cubic NiCo7 (Fm-3m) was studied in DFT-r2SCAN, where its small-sphere absorption in water over the 400–700 nm range equals 14 μm²/μm³ and its small-sphere absorption in water over the 700–1350 nm range equals 3.6 μm²/μm³.
Within DFT-r2SCAN, tetragonal SnPd3Ca2Ge4 (P-4m2) is found to have a small-sphere absorption in water over the 400–700 nm range of 19 μm²/μm³ and a small-sphere absorption in water over the 700–1350 nm range of 6.7 μm²/μm³.
Within DFT-r2SCAN, tetragonal TlMgAcH (P4/nmm) is found to have a small-sphere absorption in water over the 400–700 nm range of 12 μm²/μm³ and a small-sphere absorption in water over the 700–1350 nm range of 7.5 μm²/μm³.
tetragonal Bi8Pd3Ca4 (P-4m2) was studied in r²SCAN+rVV10, where its small-sphere absorption in water over the 400–700 nm range equals 33 μm²/μm³ and its small-sphere absorption in water over the 700–1350 nm range equals 3.6 μm²/μm³.